First-principles data

1. CuAu-ordered InGaP2, start: r²SCAN, carriers: holes: G0W0@r2SCAN, with spin-orbit coupling where it matters, at 300 K G0W0 hole density-of-states effective mass 0.51 mₑ